Simulation summary

## tetragonal dititanium nitride in P4_2/mnm, V_N–Br complex, Br in 6-fold Ti coordination
DFT-r2SCAN results
shortest Br-Ti distance: 2.29 Å
distance of Br from the nearest ideal N site (a vacated one): 0.00 Å